the gas-phase dissociative electron attachment e⁻ + WOCl3 → WCl3 + O⁻ by CCSD(T)//ωB97X-D3(BJ) (remark: not checked against measurements; some of this molecule's thresholds have a large triples correction) => thermochemical threshold at 0 K 5.67 eV
copper (Fm-3m, cubic), foreign In atom on the (111) crystal face, unreconstructed vicinal (557), A-type steps, 12.4 Å terraces, In substituting for a step-edge Cu atom, one per 7.6 Å of step length by DFT-PBEsol (remark: converged only to about 0.04 eV) => ΔΦ relative to the clean surface -0.02 eV
gas-phase dissociative electron attachment e⁻ + AlMeF2 → AlF2 + CH3⁻ by r2SCAN-D4//ωB97X-D3(BJ) (remark: not checked against measurements) => thermochemical threshold at 0 K 3.48 eV
aqueous conversion of [FeCl2(H2O)4] (octahedral, quintet) to [FeCl2(H2O)3] (trigonal bipyramidal, quintet), mass-balanced with liquid-phase water by PBE0-D3(BJ)/SMD//B3LYP-D4 with no outer waters (remark: not checked against measurements) => change in standard Gibbs free energy at 25 °C -13.4 kJ/mol
gas-phase dissociative ionization e⁻ + GaBr3(NHMe2) → GaBr2(NHMe2) + Br⁺ + 2 e⁻ by ωB97M-V//ωB97X-D3(BJ) (remark: not checked against measurements) => thermochemical threshold at 0 K 15.52 eV
low-density amorphous structure of InGaZnO4 at 5.53 grams per cubic centimetre, O atom (neighbours Ga at 1.81 Å (which has 4 O), Ga at 1.83 Å (4 O); 2.63 Å from the defect) at an O vacancy holding one H (charge +1; as H on metal; the missing O was bonded to 1 In, 2 Ga and 1 Zn; nearest metals Ga at 1.7 Å, In at 2.5 Å, Ga at 2.6 Å, Zn at 2.7 Å and Ga at 3.4 Å) by LAK on r2SCAN geometries (remark: such values missed their lab check; a learned potential made the glass; the sign means little, as η is near 1) => C_Q(¹⁷O) 4.78 MHz, η (EFG) 0.96
wurtzite Al0.75Sc0.25N with Zr on 6.25% of the cation sites and compensating vacancies on 2.08% of the cation sites, (0001) film at -1% biaxial strain, one quasi-random Al32Sc12Zr3N48 cell by DFT (LDA) (remark: the same calculation in r2SCAN+rVV10 missed its lab check) => squared thickness-mode coupling factor k_t² 20.6 %
amorphous phase of SiO2, reaction Si-O + NH3 → Si-NH2 + H-O of one molecule with one Si-O bond, for one representative 1.63 Å Si–O bond, attacked Si coordinated by 4 O, leaving O by 2 Si, Si–O–Si angle 125° by PBE0-D3(BJ) on r2SCAN+rVV10 geometries (remark: barely checked against measurements; a learned potential made the glass; probably about 0.2 eV too low, to judge by coupled cluster on molecules) => transition-state energy relative to the gas-phase molecule and pristine glass 1.80 eV, barrier height from the molecule's lowest-energy configuration adjacent to the bond 2.06 eV
a-In-Zn-O (cation ratio In:Zn = 1:5), O atom (bonded to 3 Zn; 2.78 Å from the defect) at an O vacancy holding one H (charge -1; as H on metal; the missing O was bonded to 4 Zn; nearest metals Zn at 1.8 Å, Zn at 1.9 Å, Zn at 2.2 Å, Zn at 2.8 Å and Zn at 3.4 Å) by DFT (r2SCAN) (remark: not checked against measurements; a learned potential made the glass; it may ionize in a larger cell; metals trap two of the electrons, and in HSE06 such forms are almost never as stable as charge +1; without the cell's charged background, about 0.2 eV higher per unit of positive charge; with the core hole its sign may differ) => initial-state O 1s core-level shift (CLS) from the mean O binding energy in the defect-free film -0.51 eV, initial-state ΔBE(O 1s) vs. the same atom without the defect 0.23 eV
2H-aluminium nitride, pair made of sulfur at the nitrogen position and an aluminum vacancy (S_N–V_Al), charge -2, atom: Al with 3 N at 1.87 to 1.88 Å and 1 S at 2.20 Å, 2.2 Å from the defect by PBEsol ΔSCF on r2SCAN geometries (remark: such values missed their lab check, which had only other elements) => Al 2p core-level binding energy shift from the defect-free crystal -0.73 eV
one added water molecule (whole or as two hydroxyls) in amorphous Ga-Zn oxide (Ga:Zn = 1:1), at a site beside a void where it rests at charge 0 as two hydroxyls, with O bonded to Ga at 2.01 Å, Zn at 2.10 Å, Ga at 2.14 Å, and O bonded to Ga at 2.01 Å, Zn at 2.04 Å by hybrid DFT (HSE06) (remark: a learned potential made the glass; not checked against measurements, and a related check on crystals missed; one site in one model) => total energy of the two-hydroxyl configuration minus that of the molecular configuration -0.22 eV
the aqueous cleavage of the Si-O bond of SiF3-OH by OH⁻, 3 further explicit waters, etchant at 1 mol/L, associative path by PBE0-D3(BJ)/SMD//B3LYP-D4 (remark: this method missed its lab check) => effective activation Gibbs energy at 25 °C (maximum rise above the lowest preceding minimum, reactants included) 65.8 kJ/mol, log10 of the pseudo-first-order Eyring rate constant per bond in s⁻¹ at 25 °C and 1 mol/L etchant 1.3
gas-phase ion-pair formation e⁻ + TiH(NHMe)3 → Ti(NHMe)3⁺ + H⁻ + e⁻ by r2SCAN-D4//ωB97X-D3(BJ) (remark: not checked against measurements) => thermochemical threshold at 0 K 7.76 eV
wz-AlN with a cation-site Gd concentration of 16.7%, (0001) film, +1% epitaxial strain, one Al40Gd8N48 SQS supercell, single-domain state by DFT (LDA) (remark: not checked against measurements) => e33 1.99 C/m², e31 -0.72 C/m², e15 -0.37 C/m², effective thin-film piezoelectric coefficient e31,f -1.58 C/m²
diamond cubic elemental silicon (Fd-3m, cubic), antimony substitutional (Sb_Si), charge state +1 by DFT (r2SCAN) => distance of the antimony atom from its nominal lattice position 0.01 Å
amorphous indium gallium zinc oxide with an atomic ratio of In:Ga:Zn = 1:1:4, O atom (bonded to 1 Ga and 3 Zn; 2.90 Å from the defect) at an O vacancy holding one H (charge +1; as H on metal; the missing O was bonded to 1 In and 3 Zn; nearest metals Zn at 1.7 Å, Zn at 1.9 Å, In at 2.2 Å, Zn at 2.5 Å and Ga at 3.6 Å) by LAK on r2SCAN geometries (remark: such values missed their lab check; a learned potential made the glass) => C_Q(¹⁷O) -3.13 MHz
freestanding (001)-oriented HfO2 thin film 6 cation layers thick, cut from the ferroelectric orthorhombic Pca2_1 phase, polar axis c, 1×2 cell, with 2 × (OH⁻ added on the positive face and H⁺ added on the negative face), doped with 1 Zr for Hf per 52 Å² cell, dopants in the middle layers by r2SCAN+rVV10 (remark: not checked against measurements) => mean effective coordination number (ECoN) of Zr 6.7, average Zr–ligand distance in the first coordination shell 2.146 Å, avg. Zr partial charge (Bader) 2.68 e, average change in bond vectors far from the dopants 0.00 Å
gas-phase electron-impact dissociative ionization ReOBr + e⁻ → O⁺ + ReBr + 2e⁻ by CCSD(T)//ωB97X-D3(BJ) (remark: not checked against measurements; a large triples correction; includes a large, rough spin-orbit shift; a ground state's spin is unsure) => thermochemical threshold at 0 K 20.15 eV
a (001) superlattice of rutile TiO2 and ZrO2, 7 and 1 cation planes in turn, stress-free, space group Pmna, the ideal rutile cell's axes a ≤ b by DFT-PBEsol (remark: not checked against measurements) => a 4.633 Å, b-axis lattice constant 4.633 Å, length of lattice vector c 2.982 Å, unit-cell volume per formula unit (V/Z) 32.00 Å^3, maximum absolute deviation of the lattice angles α, β, γ from 90° 0.8 deg
TiN(111), with a full layer of O in the places of the next N, and H on one O in three, F atom (bonded to Hf; accepting an H bond from O; one of 3 alike) of intact adsorbed HfF4, coverage 1.08 per nm² by r2SCAN ΔSCF on r2SCAN+rVV10 geometries (remark: not checked against measurements; an idealized termination) => F 1s BE shift (after adding the work function of the surface without adsorbates, reference: F attached to Hf in HfF4 vapor) -3.03 eV, F 1s binding-energy shift excluding final-state relaxation, relative to F bound to Hf in gaseous HfF4 and aligned to the vacuum level by adding the adsorbate-free work function -1.20 eV, core-hole screening part of the F 1s CLS relative to F bonded to Hf in an isolated HfF4 molecule, with the pre-adsorption surface work function added to the binding energy -1.83 eV
SiH3(a) → SiH2(a) + H(a) on the Ni(111) facet by rev-vdW-DF2 (remark: this method missed its lab check) => Ea from the adsorbed reactant 0.03 eV
the reactant complex of the gas-phase protolysis PtCl2(CO)2 + CH3CH(CH3)OH → Pt(CH3CH(CH3)O)Cl(CO)2 + HCl, singlet by ωB97X-D3(BJ) => d(H–Cl) for the bond formed by the reaction 2.62 Å, Mayer bond order for the hydrogen–chlorine bond established in the course of the reaction 0.04
amorphous WO3 with 4.1 OH per nm² (a model of tungsten's native oxide), dichlorobis(cyclopentadienyl)hafnium adsorbed, 1.46 nm² cell, gas at 10 Pa by transition-state theory on rev-vdW-DF2//r2SCAN+rVV10 (remark: not checked against measurements; one patch of a glass that a learned potential made) => log10 of the fractional coverage of physisorbed or chemisorbed intact molecules in equilibrium with the gas at 250 °C, not counting reactions -6.1
Ta(cyclo[CCHCHCHCH])* → Ta* + cyclo[CCHCHCHCH]* on Si-terminated TaSi2(10-12) by optB88-vdW//rev-vdW-DF2 (remark: the same calculation in rev-vdW-DF2 missed its lab check) => Ea from the adsorbed reactant 2.98 eV